Simulation summary

Calculations on CrMoIr8 in P4/m, tetragonal with PET-OMat-S (machine-learned potential) yield a volume of 14.3 Å^3/atom.
With MS-B86bl, we obtain for AgMgCuSe2 in P2/c, monoclinic a volume of 22.9 Å^3/atom.
With GAM, we obtain for HfZrCSe in R3m a volume of 16.2 Å^3/atom.
Calculations on VTi3C4 in I4/mmm with PET-MAD-S 1.6 (machine-learned potential) yield a volume of 9.9 Å^3/atom.